Calculated properties

When the gas-phase ion-pair formation e⁻ + CrO2(NMe2)2 → CrO2(NMe2)⁻ + NMe2⁺ (rearranged) + e⁻ is calculated with PBE0-D3(BJ)//ωB97X-D3(BJ) (remark: not checked against measurements; the double hybrid and the other functionals disagree), the 0 K thermochemical limit for the reaction is 6.11 eV.
We ran ωB97M-V//ωB97X-D3(BJ) on the gas-phase dissociative ionization e⁻ + SbH2(OSiMe3) → SbH(OSiMe3)⁺ + H + 2 e⁻ (remark: not checked against measurements) and found that its 0 K thermochemical limit for the reaction is 10.23 eV.
When the gas-phase dissociative ionization e⁻ + AlMe(SMe) → AlMe + SMe⁺ (rearranged) + 2 e⁻ is calculated with ωB97M-V//ωB97X-D3(BJ) (remark: not checked against measurements), the 0 K thermochemical limit for the reaction is 10.03 eV.
We ran r²SCAN-D4//ωB97X-D3(BJ) on the gas-phase dissociative ionization e⁻ + AsH(OiPr)2 → As(OiPr)2 + H⁺ + 2 e⁻ (remark: not checked against measurements) and found that its 0 K thermochemical limit for the reaction is 16.42 eV.
When the gas-phase ion-pair formation e⁻ + MgCl(NEtMe) → MgCl⁻ + NEtMe⁺ (rearranged) + e⁻ is calculated with B2GP-PLYP-D3(BJ)//ωB97X-D3(BJ) (remark: not checked against measurements), the 0 K thermochemical limit for the reaction is 6.60 eV.
When the gas-phase dissociative electron attachment e⁻ + Al(CH2tBu)Cl2 → Al(CH2tBu)Cl + Cl⁻ is calculated with CCSD(T)//ωB97X-D3(BJ) (remark: not checked against measurements), the 0 K thermochemical limit for the reaction is 1.57 eV.
When the gas-phase dissociative electron attachment e⁻ + PPhCl2 → PPhCl⁻ + Cl is calculated with CCSD(T)//ωB97X-D3(BJ) (remark: not checked against measurements), the 0 K thermochemical limit for the reaction is 1.55 eV.
When the gas-phase dissociative electron attachment e⁻ + LaH(NEtMe)2 → LaH(NEtMe) + NEtMe⁻ is calculated with r²SCAN-D4//ωB97X-D3(BJ) (remark: not checked against measurements), the 0 K thermochemical limit for the reaction is 2.78 eV.
We ran B2GP-PLYP-D3(BJ)//ωB97X-D3(BJ) on the gas-phase dissociative ionization e⁻ + Pt(OH)(hfac) → Pt(hfac)⁺ + OH + 2 e⁻ (hfac: hexafluoroacetylacetonato) (remark: not checked against measurements) and found that its 0 K thermochemical limit for the reaction is 11.63 eV.
We ran ωB97M-V//ωB97X-D3(BJ) on dissociative electron attachment to gas-phase Cr(CO)4(N2) producing Cr(CO)4⁻ and N2 (remark: not checked against measurements) and found that its 0 K thermochemical limit for the reaction is -0.71 eV.
We ran CCSD(T)//ωB97X-D3(BJ) on the gas-phase dissociative ionization e⁻ + PtMe3(NH2) → PtMe3⁺ + NH2 + 2 e⁻ (remark: not checked against measurements) and found that its 0 K thermochemical limit for the reaction is 9.15 eV.
We ran ωB97M-V//ωB97X-D3(BJ) on the gas-phase dissociative ionization e⁻ + PdF(acac) → Pd(acac) + F⁺ + 2 e⁻ (acac: acetylacetonato) (remark: not checked against measurements) and found that its 0 K thermochemical limit for the reaction is 20.85 eV.